DFT results

Formula  Symmetry  Method  Average volume per atom [Å3/atom]
monoclinic InBrI2  Cm, #8  HSE06+D3  44.6